Simulation summary

At the r²SCAN level, Mo$_{2}$VCa$_{2}$Rb$_{3}$O$_{12}$ (C2, No. 5) shows a shear modulus of 24 GPa and a Young's modulus of elasticity of 61 GPa.
At the r²SCAN level, Ga$_{2}$AgSi$_{2}$As$_{5}$ (P2$_{1}$, No. 4) shows a shear modulus of 42 GPa and a Young's modulus of elasticity of 105 GPa.
At the r²SCAN level, SnPd$_{3}$O$_{8}$ (P2$_{1}$/c, No. 14) shows a shear modulus of 94 GPa and a Young's modulus of elasticity of 244 GPa.
At the r²SCAN level, Pd$_{3}$Ca$_{6}$BaO$_{12}$ (C2, No. 5) shows a shear modulus of 53 GPa and a Young's modulus of elasticity of 137 GPa.
At the r²SCAN level, MnCaNI (Pmmn, No. 59) shows a shear modulus of 21 GPa and a Young's modulus of elasticity of 51 GPa.
According to r²SCAN, W$_{6}$BaBr$_{3}$Cl$_{11}$ (P2$_{1}$, No. 4) has a shear modulus of 3 GPa and a Young's modulus of elasticity of 8 GPa.
According to r²SCAN, Ta8InSn (R-3m) has a shear modulus of 58 GPa and a Young's modulus of elasticity of 158 GPa.
At the r²SCAN level, Hf8Ti3Ta5Al12 (Cmm2) shows a shear modulus of 105 GPa and a Young's modulus of elasticity of 253 GPa.
According to r²SCAN, Zn$_{2}$MgO$_{3}$ (P3m1, No. 156) has a shear modulus of 45 GPa and a Young's modulus of elasticity of 122 GPa.
According to r2SCAN+U, KTl3Cu4O4 (Cm) has a shear modulus of 11 GPa and a Young's modulus of elasticity of 30 GPa.
At the r²SCAN level, WB$_{2}$ (R$\bar{3}$m, No. 166) shows a shear modulus of 241 GPa and a Young's modulus of elasticity of 583 GPa.
According to GGA-PBEsol, MoZn2 (P63/mmc) has a shear modulus of 92 GPa and a Young's modulus of elasticity of 236 GPa.
At the r2SCAN+rVV10 level, BiNOF$_{6}$ (P$\bar{1}$, No. 2) shows a shear modulus of 11 GPa and a Young's modulus of elasticity of 28 GPa.
At the r²SCAN level, Sn$_{5}$Pd$_{5}$Ta$_{4}$ (I$\bar{4}$, No. 82) shows a shear modulus of 52 GPa and a Young's modulus of elasticity of 139 GPa.
At the r²SCAN level, VO (P6$_{3}$/mmc, No. 194) shows a shear modulus of 104 GPa and a Young's modulus of elasticity of 264 GPa.
According to r²SCAN, Rh$_{3}$Ru$_{3}$H$_{4}$ (R$\bar{3}$m, No. 166) has a shear modulus of 102 GPa and a Young's modulus of elasticity of 270 GPa.